DFT results

## Mn2Ca2P2N in C2/m, No. 12
DFT-r2SCAN results
E_form: -0.93 eV/atom

## PtScGe in Pnma, No. 62
WC results
remark: doubtful: it includes the strain energy of another functional's geometry
E_form: -1.10 eV/atom

## Ga5NiIr6 in Immm, No. 71
DFT-r2SCAN results
remark: doubtful
E_form: -0.38 eV/atom

## Ga2AgLa in Cmcm, No. 63
PET-OMat-S (machine-learned potential) results
E_form: -0.51 eV/atom

## AlIr2NbCa in I-4m2, No. 119
SG4 results
remark: doubtful: it includes the strain energy of another functional's geometry
E_form: -0.52 eV/atom

## Ni7Pd in R-3m, No. 166
DFT-r2SCAN results
remark: doubtful: it includes the strain energy of another functional's geometry
E_form: 0.06 eV/atom

## VNbRb2O2I8 in P-1, No. 2
rev-vdW-DF2 results
E_form: -1.39 eV/atom

## Cu2Rb3CsAs2 in Pm, No. 6
DFT-PBEsol results
E_form: -0.29 eV/atom

## Ag4SiSe4 in Cm, No. 8
DFT-PBEsol results
E_form: -0.13 eV/atom

## Cd5STe2Se2 in Cm, No. 8
DFT-r2SCAN results
E_form: -0.54 eV/atom

## Al3Ga2InP6 in R3, No. 146
vdW-DF2 results
remark: doubtful: it includes the strain energy of another functional's geometry
E_form: -0.55 eV/atom

## AgNi2La2 in P4/mbm, No. 127
DFT-HSE06 results
remark: doubtful: it includes the strain energy of another functional's geometry
E_form: -0.31 eV/atom

## VCdI4 in C2/m, sheet, 1 layer
rVV10 results
E_form: -0.77 eV/atom

## HgCu2SiS4 in I-42m, No. 121
DFT-PBEsol results
E_form: -0.44 eV/atom

## silver potassium carbonate in Ibca, No. 73
SevenNet-0 (machine-learned potential) results
E_form: -1.36 eV/atom

## NiPtCu5W in I4mm, No. 107
DFT-r2SCAN results
remark: doubtful: it includes the strain energy of another functional's geometry
E_form: 0.21 eV/atom

## NiPdSb4 in P21/c, No. 14
DFT-HSE06 results
E_form: -0.34 eV/atom

## W4NbTa3 in I4mm, No. 107
MS0 results
E_form: -0.08 eV/atom

## MgCu2SiS4 in Pmn21
DFT-r2SCAN results
E_form: -0.86 eV/atom

## Sb2SnTeSe4 in P1, No. 1
rev-vdW-DF2 results
E_form: -0.13 eV/atom

## Mg3La2YAg3 in Amm2
BEEF-vdW results
E_form: -0.25 eV/atom

## PdPt6Fe7 in P4/mmm, No. 123
MACE-MPA-0 (machine-learned potential) results
E_form: -0.21 eV/atom

## Rb3KGa4H4 in Pm
DFT-PBEsol results
E_form: -0.18 eV/atom

## zinc orthosilicate-I
r2SCAN+D3(BJ) results
E_form: -2.27 eV/atom
observed: formation enthalpy -1636.8 kJ/mol (phenakite type)